Calculated properties

| Crystal | Space group | Functional | Lightness in the CIE L*a*b* color space | CIELAB a* | CIE 1976 b* coordinate | C* (CIELAB color) |
|---|---|---|---|---|---|---|
| BaPdPtSn | R3m, No. 160 | r2SCAN | 75 | -1 | 9 | 9 |